DFT results

According to r2SCAN+SOC, C4H2F2N2O3 [P212121] has a valence spin splitting of 0.00 meV and a conduction spin splitting of 0.00 meV.